First-principles data

YCo2Ni2B (C222) | TPSS (remark: doubtful: it includes the strain energy of another functional's geometry) | energy of mixing from YNi4B and YCo4B in the P6/mmm structure 13.62 meV/atom
YCo3NiB (P6/mmm) | TPSS (remark: doubtful: it includes the strain energy of another functional's geometry) | energy of mixing from YNi4B and YCo4B in the P6/mmm structure 18.68 meV/atom